With PBEsol, we obtain for rock-salt HfC (space group Fm-3m) (+1% biaxial strain in the (001) plane) (remark: without LO-TO splitting) a highest phonon wavenumber at q = 0 (without LO–TO splitting) of 465 cm^-1.
With rev-vdW-DF2, we obtain for Mn2Ge2Se3Te (space group Pm) (-2.4% uniaxial strain along [100]) a magnetization M of 1.19 μ_B/atom.
Calculations on rock-salt ZrN (space group Fm$\bar{3}$m) (-2.4% strain along [110], no Poisson relaxation) with SevenNet-l3i5 (machine-learned potential) (remark: without LO-TO splitting) yield a highest phonon wavenumber at q = 0 (without LO–TO splitting) of 495 cm^-1.
With rVV10, we obtain for hexagonal tungsten molybdenum telluride (W$_3$MoTe$_8$) (space group P$\bar{6}$m2) a bulk elastic modulus of 41 GPa.
Calculations on FeB-type TiSi (space group Pnma) (biaxial ε$_∥$ = -2.25%, (001) plane) with PBE yield a first-shell Si bond distance (max.) of 2.749 angstrom and a strain along the (001) plane normal of 1.174 %.
With GFN1-xTB (tight binding), we obtain for monoclinic niobium tungsten sulfide (NbWS$_4$) (space group Cm) a near-Fermi-level density of states (DOS, window half-width ≈ 0.2 eV) of 0.711 states/eV per atom, a polycrystalline shear modulus in the Voigt-Reuss-Hill approximation of 23.43 GPa and a Young's modulus (Voigt–Reuss–Hill average) of 61.84 GPa.
Calculations on MoTiSr2O6 (space group No. 123) with r2SCAN yield a near-Fermi-level density of states (DOS, window half-width ≈ 0.2 eV) of 0.236 states/eV per atom.
With PBE, we obtain for HfGeSi2O8 (space group Pmmm) (+3.6% uniaxial strain along [100], other dimensions held) a ⟨d$_{NN}$⟩ of 1.886 angstrom, a minimum first-shell distance around Ge of 1.844 angstrom and a first-shell Ge bond distance (max.) of 1.981 angstrom.
Calculations on hexagonal Sc$_5$C$_3$N (space group P6$_3$mc) (under 6 GPa) with HSEsol yield a theoretical energy band gap of 0.23 eV.
With PBEsol, we obtain for cubic strontium magnesium iridium oxide (Sr$_2$MgIrO$_6$) (space group Fm$\bar{3}$m) (remark: not the ground state) a magnetization M of 0.14 μ_B/atom.
Calculations on tetragonal NaLi$_2$CuTiSe$_4$ (space group P$\bar{4}$2m) (under 4 GPa) with PBE yield a volume change of -11.00 %.
Calculations on monoclinic BiSb$_3$SeTe$_5$ (space group Cm) with PET-MAD-S 1.6+D3(BJ) (machine-learned potential) yield a polycrystalline shear modulus in the Voigt-Reuss-Hill approximation of 18.57 GPa, a Young's modulus (Voigt–Reuss–Hill average) of 46.38 GPa and a Poisson's ratio ν$_H$ in the Hill approximation of 0.249.